Simulation summary

a SrGd$_{2}$O$_{4}$(001)/SrTe(100) stack was studied in r2SCAN+rVV10 with HSE06 band edges (remark: 4f levels left out), where its VBO (SrGd$_{2}$O$_{4}$ − SrTe) equals -2.06 eV and its CBO (SrGd$_{2}$O$_{4}$ − SrTe) equals 0.83 eV.